DFT results

Within detailed balance with unit sticking on r2SCAN+rVV10//rev-vdW-DF2, the Al(CH3)Cl2 adsorbate on the Al/Ru-terminated RuAl(110) facet (remark: the same calculation in rev-vdW-DF2 missed its lab check on binding energies; the slab's lower magnetic state isn't used) is found to have a log10 of the desorption rate constant in s⁻¹ at 200 °C of -7.8, a log10 of the desorption rate constant in s⁻¹ at 300 °C of -3.5 and a log10 of the desorption rate constant in s⁻¹ at 400 °C of -0.5.